{"formula": "gas-phase dissociative electron attachment e⁻ + In(SiMe3)Cl2 → In(SiMe3)Cl + Cl⁻", "xc": "CCSD(T)//ωB97X-D3(BJ)", "remark": "not checked against measurements", "thermodynamic energy threshold E_thr at 0 K [eV]": 0.43}